| compound | case | theory | transition level above valence band (+1/0) [eV] | transition level below conduction band (+1/0) [eV] | transition level above valence band (0/-1) [eV] | transition level below conduction band (0/-1) [eV] | transition level above valence band (-1/-2) [eV] | transition level below conduction band (-1/-2) [eV] |
|---|---|---|---|---|---|---|---|---|
| gallium(III) nitride (GaN) | In_Ga-Li_Ga associate | HSE | 0.07 | 3.12 | 0.60 | 2.59 | 1.19 | 2.01 |